Calculations on Ge_As in RhAsI (space group P3m1) (substituted fraction x = 1/9) with SevenNet-l3i5 (machine-learned potential) (remark: doubtful: it includes the strain energy of another functional's geometry) yield a substitution energy of 0.09 eV. Experimentally, bulk RhGe (B31 (MnP type), Pnma) has a band gap of 0 eV (a metal, no gap). With DFT-PBEsol, we obtain for a B31 rhodium germanide(100) slab (film thickness 11.4 Å) a calculated band gap of 0.00 eV.